Relaxed structures from a DFT study of one Cd atom on free-standing monolayer 1T-PtSe2 with two Se vacancies, one in each face and as close as they can be

They can include metastable forms and reference structures, such as a clean host or a free molecule. Learned potentials proposed many of the starting structures, and made any amorphous part.

A slab (CdPt16Se30), relaxed in r2SCAN+rVV10:
47
Lattice="14.737 0 0 -7.3685 12.7626 0 0 0 17" pbc="T T F"
Se 11.878 2.663 7.044
Se 8.243 8.959 7.044
Se 8.26 2.654 7.137
Se 6.426 5.83 7.138
Se 10.119 5.845 7.122
Se -0.909 5.85 7.115
Se 2.772 5.863 7.144
Se -2.759 9.054 7.115
Se 0.946 9.057 7.117
Se -0.907 12.236 7.144
Se 0.861 2.634 7.19
Se 4.596 2.657 7.162
Se 4.648 9.111 7.156
Se -4.658 12.195 7.189
Se 2.844 12.236 7.156
Pt 11.977 4.774 8.43
Pt -0.909 7.986 8.432
Pt 10.12 7.99 8.43
Pt 2.742 1.585 8.465
Pt 6.426 1.592 8.483
Pt 10.129 1.597 8.465
Pt -1 1.744 8.546
Pt 0.92 4.802 8.468
Pt 4.589 4.773 8.484
Pt 8.281 4.784 8.457
Pt 2.791 8.012 8.452
Pt 6.446 7.977 8.466
Pt -6.36 11.029 8.546
Pt -2.752 11.162 8.467
Pt 0.964 11.178 8.452
Pt 4.663 11.203 8.533
Se 4.575 0.512 9.812
Se 8.288 0.534 9.791
Se 11.995 0.566 9.806
Se 2.728 3.71 9.812
Se 6.443 3.722 9.81
Se 10.135 3.73 9.773
Se -2.75 6.923 9.757
Se 4.604 6.915 9.791
Se 8.296 6.916 9.773
Se 0.926 6.95 9.783
Se -0.889 10.093 9.783
Se 2.75 10.099 9.801
Se 6.486 10.109 9.806
Se -0.916 3.856 9.852
Se -4.489 10.046 9.852
Cd 0.759 0.442 9.956

A slab (CdPt16Se30), relaxed in r2SCAN+rVV10:
47
Lattice="14.737 0 0 -7.3685 12.7626 0 0 0 17" pbc="T T F"
Se 1.422 2.803 6.817
Se 11.504 2.719 7.008
Pt -0.896 2.418 7.132
Se -0.941 5.891 7.103
Se 2.872 5.922 7.229
Se 4.707 2.664 7.295
Se 6.45 5.849 7.329
Se 10.03 5.889 7.281
Se -2.789 9.028 7.28
Se 8.279 8.974 7.331
Se 0.945 9.053 7.279
Se -4.674 12.147 7.302
Se 8.226 2.631 7.36
Se 4.659 9.123 7.402
Se -0.927 12.22 7.351
Se 2.823 12.191 7.407
Pt 0.986 4.792 8.375
Pt 11.909 4.774 8.446
Pt 2.779 1.541 8.472
Pt -0.921 7.958 8.549
Pt 4.602 4.763 8.629
Pt 2.779 7.982 8.629
Pt -2.793 11.131 8.629
Pt 6.414 1.56 8.712
Pt 10.082 1.566 8.681
Pt 8.262 4.778 8.66
Pt 6.462 7.988 8.698
Pt 10.129 7.961 8.654
Pt -6.402 11.091 8.691
Pt 0.929 11.141 8.666
Cd 14.077 0.39 8.824
Pt 4.598 11.134 8.829
Se -0.883 3.454 9.298
Se 2.688 3.666 9.821
Se 0.887 6.83 9.844
Se 10.155 3.739 9.921
Se -2.709 6.836 9.877
Se 4.472 0.491 9.955
Se 8.269 0.484 10.04
Se 6.42 3.708 10.011
Se 4.594 6.892 9.974
Se 8.297 6.893 10.004
Se -4.528 10.046 10.021
Se -0.926 10.031 9.963
Se 2.664 10.027 10.044
Se 6.51 10.109 10.056
Se 11.785 0.471 10.183
